Simulation summary

Task: estimate the DD-r2SCAN result for Al on Si's site next to Si on N's site in beta-Si3N4 in P63/m (on the N site with 3 Si neighbours at a mean 1.73 Å, net spin 1 μB at charge +1 and 0 μB at charge 0) (remark: one charge is never the lowest (negative U); the pair isn't bound at some charges).
Answer: (+/0) donor level above the valence band 2.32 eV and donor ionization energy (+/0) 4.63 eV

Q: What does transition-state theory on r2SCAN+rVV10 give for a Ga adatom on W(100) (remark: this method missed its lab check on barriers; the slab's magnetism may be an artefact)?
A: The adatom hop rate per path along the easy diffusion direction at 25 °C is 5.5e-10 s⁻¹, the adatom hop rate per path along the easy diffusion direction at 100 °C is 1.4e-05 s⁻¹, the adatom hop rate per path along the easy diffusion direction at 250 °C is 1.6 s⁻¹ and the adatom hop rate per path along the easy diffusion direction at 400 °C is 980 s⁻¹.

Task: estimate the HSE06 ΔSCF on r2SCAN geometries result for an O atom (neighbours Ga at 1.80 Å (which has 4 O), Ga at 1.89 Å (4 O), Zn at 2.14 Å (5 O)) in a-In–Ga–Zn–O with cation ratio In:Ga:Zn = 2:3:1 (pristine structure from quench run 7) (remark: not checked against measurements; a learned potential made the glass).
Answer: O 1s core-level binding energy shift relative to the O average in the defect-free film -0.47 eV

Task: estimate the DD-r2SCAN + one-dimensional multiphonon theory with HSE06 coupling result for lanthanum-site strontium in A-type lanthanum sesquioxide (total magnetic moment 2 μB for q = +1 and 1 μB for q = 0) (remark: the same atoms are lower as another defect; the host also self-traps holes; from an extrapolated curve; such values missed their lab check badly, and real capture can be far faster).
Answer: hole-capture cross section of the 0 charge state at 300 K, direct multiphonon process 5.3e-15 cm²

Q: What does rev-vdW-DF2 on r2SCAN+rVV10 geometries give for one Xe atom in a-GeS2 (lowest-energy site in one cell, centered 3.81 Å from the nearest atom of the pristine glass, shortest contact Xe–S 3.88 Å) (remark: not checked against measurements; a learned potential made the glass)?
A: The dissolution energy (referenced to the free gas, negative if favorable) is -0.39 eV.

Q: What does r²SCAN give for GaAlAs2 (P-4m2) with Se on 3.12% of the As sites (6.8×10²⁰ cm⁻³) (ordered alloy, periodic array of neutral dopants, at the undoped r2SCAN lattice) (remark: not checked against measurements)?
A: The SOC correction to E_F − E_C in a rigid-band model of the pristine host at equal electron density is -0.001 eV.

Task: estimate the PBEsol on HSE06 geometries result for the chlorine–scandium complex (Cl(O)–Sc(Zr)) in monoclinic zirconium(IV) oxide (charge -1, spin 1/2, on the O site with 3 Zr at a mean 2.09 Å, about C1 symmetry, nucleus: Zr with 6 O at 2.11 to 2.28 Å and 1 Cl at 2.44 Å, with the most spin) (remark: not checked against measurements).
Answer: quadrupole interaction constant eQV_zz/h for zirconium-91 -18.1 MHz

Q: What does HSE06-D3(BJ)//r2SCAN+rVV10 with a ωB97M-V cluster correction give for the reaction O-SiH2(SiH3)* + NH3 → O-SiH2(NH2)* + SiH4 (co-reactant's ligand exchange; following O-H* + Si3H8 → O-SiH2(SiH3)* + SiH4; the grafted Si is bonded to one O of the surface) on α-cristobalite SiO2(101) with 4.9 single silanols per nm² (1.63 nm² cell) (remark: not checked against measurements)?
A: The energy of adsorption of the unreacted species (exothermic taken as negative) is -0.75 eV, the net energy change from isolated reactants to isolated products is -0.69 eV, the energy of reaction with all products still adsorbed, relative to the isolated reactants is -0.96 eV and the ΔE for desorption of the volatile product is 0.28 eV.

Q: What does r2SCAN ΔSCF on r2SCAN+rVV10 geometries give for a C atom (in C4F6; bonded to 2 F and C, and to N of the surface; one of 2 alike) of reacted hexafluorobutadiene (turned into C4H4F6N2 (with H4N2 from the slab, on Si)) on (NH2 + H)/Si(100)-(2×1) (one pair per dimer, all NH2 on one side of the row) (surface concentration Γ = 0.85 nm⁻²) (remark: its lab check passed, but had no case like this; other products may be lower)?
A: The binding energy E_b of the carbon 1s level with respect to the vacuum level of the surface without adsorbates (calibrated to one measured line) is 294.52 eV.

Q: What does r2SCAN ΔSCF on r2SCAN+rVV10 geometries give for an F atom (bonded to Mo; 3.0 Å above the adsorbate-free surface's top heavy atom) of intact adsorbed MoF6 on bare CoSi2(111), ending in a Si-Co-Si trilayer (coverage 0.91 per nm²) (remark: not checked against measurements; partly dissociated, with a bond stretched by over 18%; at best metastable, as a reacted form is lower)?
A: The F 1s binding energy shift relative to F bonded to Mo in gas-phase MoF6 (work function of the adsorbate-free surface added) is -4.34 eV, the F 1s BE shift, initial-state part (adsorbate-free surface WF added, reference: F bonded to Mo in gas-phase MoF6) is -1.27 eV and the F 1s BE shift due to final-state effects, referenced to F bound to Mo in MoF6 vapor (WF of the adsorbate-free surface added to the BE) is -3.07 eV.

Q: What does HISS give for an O vacancy near the interface of SiO2 on Si0.75Ge0.25(110) strained to Si (2.6 Å into the amorphous SiO2 from interface 2, at a site bonded to 2 Si) (remark: one site in one model; one charge is only metastable; the carrier is trapped on other atoms nearby; its rebonding leaves an atom further out short of a bond; the same calculation in HSE06 missed its lab check)?
A: The (+1/0) charge transition level above the VBM of Si0.75Ge0.25 is -1.09 eV.

Task: estimate the binary-encounter-Bethe (BEB) theory on Hartree-Fock orbitals with an ωB97M-V threshold result for gaseous CaCl2 (name: calcium dichloride) (remark: this method missed its lab check).
Answer: peak value of the total electron ionisation cross-section Q_ion 10.2 Å²

Task: estimate the DD-PBE0 on HSE06 geometries result for the boron–vacancy complex (B(Mg)–Vac(O)) in magnesium monoxide (charge +2, spin 1/2, about Cs symmetry, nucleus: O with 6 Mg at 2.08 to 2.13 Å, 3.67 Å from the atom with the most spin).
Answer: isotropic hyperfine interaction with the oxygen-17 nucleus -14.6 MHz, ¹⁷O dipolar hyperfine coupling T (A∥ = a_iso + 2T) -2.63 MHz, nuclear quadrupole coupling constant of ¹⁷O -0.59 MHz and net spin within the atom's Voronoi cell 0.017 electrons

Task: estimate the ωB97X-D3(BJ) result for the reaction of TaH3I2 with H2 to form TaH4I and HI in the gas phase.
Answer: Ta–I bond distance (reacting bond, first reactant) 2.59 angstrom, Mayer bond order (MBO) of the reactive Ta–I bond in the first reactant 1.25, net charge on the Ta atom in reactant 1 by Hirshfeld partitioning 0.38 e, reacting H–H bond distance in reactant 2 0.76 angstrom and MBO of the reacting H–H bond in reactant 2 1.00

Q: What does RPBE give for Al substituting for Ni at the (111) twin boundary in MnP-type NiSi (one solute atom per 1.14 nm²) (remark: not checked against measurements; the cut leaves faces that lie above the crystal's plain ones)?
A: The free-surface minus interface segregation energy per solute atom (Rice-Wang, negative = embrittling), with the solute at its as-cleaved surface site is -0.49 eV.

Task: estimate the HSE06 result for selenium-site arsenic in zinc monoselenide (lowest-energy configuration for each charge state) (remark: the spin is unsure; not checked against measurements).
Answer: E_f(strained) − E_f(unstrained) for q = +1 at E_F = E_VBM, hydrostatic ΔV/V_0 = -1.5% 114 meV, E_f(strained) − E_f(unstrained) for q = +1 at E_F = E_VBM, hydrostatic ΔV/V_0 = +1.5% -118 meV, E_f(ε) − E_f(0) for charge state q = +1 with E_F at the VBM, biaxial strain ε = -2% in the (001) plane, most favorable orientation 17 meV, E_f(ε) − E_f(0) for charge state q = +1 with E_F at the VBM, biaxial strain ε = +2% in the (001) plane, most favorable orientation -117 meV, change in defect formation energy at -1% strain under uniaxial stress along [110] for charge state +1, most favorable orientation, Fermi level at the VBM 4 meV and change in defect formation energy at +1% strain under uniaxial stress along [110] for charge state +1, most favorable orientation, Fermi level at the VBM -31 meV